DFT results

1. Ti(01-19) surface (P63/mmc), unreconstructed, vicinal to (0001): DFT-PBEsol (remark: not checked against measurements) work function 4.09 eV [experiment: Ti (hcp, P63/mmc): work function 4.33 eV]
2. N adatom on Pt(111): transition-state theory on PBEsol with r²SCAN+rVV10's prefactor (remark: the same calculation in r2SCAN+rVV10 missed its lab check on barriers) hopping rate per path in the easiest direction at 25 °C 0.039 s⁻¹, hopping rate per path in the easiest direction at 100 °C 30 s⁻¹, hopping rate per path in the easiest direction at 250 °C 61000 s⁻¹, hopping rate per path in the easiest direction at 400 °C 4.2e+06 s⁻¹
3. Ge(SiH3)3-H + H2O2 reaction (aqueous Ge-H oxidation, cluster model of SiGe), 3 further explicit waters, etchant at 1 mol/L, one-step oxidation: ωB97M-V/C-PCM//B3LYP-D4 (remark: this method missed its lab check; B3LYP-D4 and ωB97M-V disagree, so the saddle may be misplaced; probably too high, as this functional overestimates saddles with a long O-O bond; ωB97M-V's barriers for Ge and SiGe are far above those from measured etch rates) Gibbs free energy of activation ΔG‡ at 25 °C for the greatest climb from the reactants or any previously reached minimum 166.6 kJ mol⁻¹, lg(k/s⁻¹) per bond from Eyring theory at 25 °C and c(etchant) = 1 mol/L -16.4
4. reaction Ir(acac)(CO)2(g) + 3 O3(g) → Ir(s) + 7 CO(g) + 7/2 H2(g) + 3 O2(g), acac: acetylacetonate: r²SCAN+rVV10//rev-vdW-DF2 (remark: this method missed its lab check, putting depositions too far uphill) ΔE_el for the reaction -2.38 eV, thermodynamic driving force as ΔG of reaction at 200 °C, each gas at 1 bar -9.96 eV, thermodynamic driving force as ΔG of reaction at 300 °C, each gas at 1 bar -11.31 eV, thermodynamic driving force as ΔG of reaction at 400 °C, each gas at 1 bar -12.67 eV
5. amorphous InGaZnO4 (cooled at 3 K/ps), In atom (with a share of the trapped electrons; neighbours O at 2.10, 2.25, 2.42 and 2.45 Å; nearest metal Ga at 2.66 Å; 3.48 Å from the defect) at interstitial H (charge -1; as a hydroxyl; nearest metals Ga at 2.4 Å, Zn at 2.5 Å, Zn at 2.9 Å, Zn at 2.9 Å and Ga at 3.1 Å): DFT-r2SCAN (remark: not checked against measurements; a learned potential made the glass; metals trap two of the electrons, and in HSE06 such forms are almost never as stable as charge +1; without the cell's charged background, about 0.2 eV higher per unit of positive charge; with the core hole its sign may differ) initial-state In 1s core-level shift (CLS) from the mean In binding energy in the defect-free film 0.15 eV, ΔE_B(In 1s, initial state) with respect to the same site in the defect-free cell 0.00 eV
6. Li atom inserted into amorphous Si2N2O, mean over cells' lowest sites: r²SCAN+rVV10 on r²SCAN geometries (remark: not checked against measurements; a learned potential made the glass; an electronic state is unsure; the guest binds to a flaw of the glass in some cells; charge or spin leaves the guest in some cells) (+/0) defect level above the top of the valence band 2.33 eV
7. wurtzite-type ZnO(10-10), clean surface, reaction ZnCl2(CH3CN)2* + 2 H* (on O) → Zn vacancy holding 2 H + ZnCl2(CH3CN)2(g) at a top Zn atom (originally bonded to 3 O), 1.34 nm² cell: HSE06-D3(BJ)//r²SCAN+rVV10 (remark: not checked against measurements; a state may be metastable) desorption energy (E_des) of the etch product 3.26 eV
8. free-standing Hf0.5Zr0.5O2 slab (parent phase: antipolar orthorhombic Pbca, orientation: (100), cation layers: 6), indexed on a 10.0 × 5.2 × 5.1 Å cell, Hf and Zr in alternate planes, with 2 H2O taken up on each face per 27 Å² cell: r²SCAN+rVV10 (remark: this method missed its lab check) surface energy per unit area (mean of both faces, relative to the crystal and free H2O at 0 K) -0.09 J/m^2, adsorption energy per H2O relative to the bare film (negative if favorable) -1.924 eV
9. the aqueous cleavage of the Si-Si bond of SiH(SiH3)2-SiH3 (a cluster model of silicon) by NH2O⁻, 3 further explicit waters, etchant at 1 mol/L, associative path: ωB97M-V/C-PCM//B3LYP-D4 (remark: this method missed its lab check) Gibbs free energy of activation ΔG‡ at 25 °C for the greatest climb from the reactants or any previously reached minimum 55.7 kJ mol⁻¹, lg(k/s⁻¹) per bond from Eyring theory at 25 °C and c(etchant) = 1 mol/L 3.0
10. gaseous SO2Cl2, name: sulfuryl chloride: ωB97M-V//ωB97X-D3(BJ) cation energy change on optimisation from the neutral molecule's geometry -0.45 eV, ΔE_relax (anion, neutral geometry → anion geometry) -1.84 eV
11. BN (F-43m), vacancy of B, charge -1, spin 1, about Cs symmetry, nucleus: N with 3 B at 1.51 to 1.52 Å, with the most spin, mean of 2 alike: DFT-HSE06 ¹⁴N HFC principal value A_ii (lowest in magnitude) 10.7 MHz, intermediate-magnitude principal value of the ¹⁴N hyperfine tensor 11.1 MHz, largest-magnitude principal value of the ¹⁴N hyperfine tensor 60.2 MHz, core polarisation term of the ¹⁴N isotropic HFCC -16.3 MHz
12. amorphous phase of In-Ga-Zn-O with 3:1:2 cation stoichiometry, random atom, defect-free: HSE06 ΔSCF on r²SCAN geometries (remark: not checked against measurements; a learned potential made the glass) average O 1s BE shift for the 5 sites with 2 In and 1 Zn nearest neighbors (vs. the O mean in the defect-free film) -0.37 eV, average O 1s BE shift for the 4 sites with 2 In and 2 Zn nearest neighbors (vs. the O mean in the defect-free film) -0.11 eV, O 1s ⟨ΔE_b⟩ over the 5 sites with bonds to 3 In (zero at the mean O binding energy of the film without defects) -0.40 eV, average O 1s BE shift for the 3 sites with 3 In and 1 Ga nearest neighbors (vs. the O mean in the defect-free film) -0.37 eV, average O 1s BE shift for the 11 sites with 3 In and 1 Zn nearest neighbors (vs. the O mean in the defect-free film) -0.02 eV, mean O 1s core-level binding-energy shift over the 7 sites bonded to 1 In, 1 Ga and 1 Zn (relative to the O mean in the defect-free film) 0.07 eV
13. a single Ru adatom on Ru(0001) with Cu in a quarter of its top layer: r²SCAN+rVV10 (remark: the slab's magnetism may be an artefact; the added element's arrangement is assumed) nearest-neighbour distance to Ru at the preferred adsorption site 2.35 Å, height h at the preferred adsorption site, above the top atom of the clean surface 1.50 Å, QTAIM (Bader) charge at the minimum-energy site -0.07 e, abs(m_s) of the adatom from Hirshfeld partitioning, lowest-energy adsorption site 0.00 μ_B
14. antipolar orthorhombic (Pbca) Hf0.5Zr0.5O2 with Y on 6.25% of the cation sites and compensating vacancies on 1.56% of the O sites, clamped to the polar phase's (001) plane at -3% biaxial strain, in its own lowest orientation, one quasi-random Hf15Zr15Y2O63 cell: HSE06 on r²SCAN+rVV10 geometries (remark: not checked against measurements) ΔE vs. polar Pca21 film -81.3 meV per formula unit
15. α-quartz SiO2(0001) with 9.7 geminal silanols per nm², ordered monolayer of the aminosilane C12H29NSi (O-H* + R-SiMe2(NMe2) → O-SiMe2R* + HNMe2, R = octyl), 2.44 molecules per nm², 2 per cell: r²SCAN+rVV10 on rev-vdW-DF2 geometries (remark: not checked against measurements) reaction energy per molecule relative to the uncoated surface and gas-phase molecules (negative = favorable) -1.02 eV
16. gas-phase dissociative electron attachment e⁻ + WCpH → WH⁻ + Cp: PBE0-D3(BJ)//ωB97X-D3(BJ) (remark: not checked against measurements) minimum energy thermochemically required for the reaction at 0 K 3.24 eV